DFT results

Sr4Br7Cl in Pm by WC (remark: doubtful: it includes the strain energy of another functional's geometry) -> energy relative to the composition-weighted average of SrBr2 and SrCl2 in their Pnma forms 2.061 meV per atom